BaMg6Ag4 (P-6m2, no. 187) by r2SCAN -> rigidity modulus 12 GPa, Young's modulus (Y) 33 GPa
MnNi5P (P4/mmm) by r2SCAN -> rigidity modulus 88 GPa, Young's modulus (Y) 230 GPa
TaNb2C2 (Immm, no. 71) by r2SCAN -> rigidity modulus 138 GPa, Young's modulus (Y) 348 GPa
V5Mn4Os (P4/mmm) by r2SCAN -> rigidity modulus 92 GPa, Young's modulus (Y) 216 GPa
SrY2Te4 (P2/m, no. 10) by r2SCAN+rVV10 -> rigidity modulus 22 GPa, Young's modulus (Y) 55 GPa
KCrZrS4 (P2/m, no. 10) by r2SCAN+rVV10 -> rigidity modulus 25 GPa, Young's modulus (Y) 63 GPa
double perovskite NiMnSc2O6 by r2SCAN+U -> rigidity modulus 95 GPa, Young's modulus (Y) 246 GPa
ZrTi6Sn4 (P6_3/mmc, no. 194) by r2SCAN+rVV10 -> rigidity modulus 68 GPa, Young's modulus (Y) 169 GPa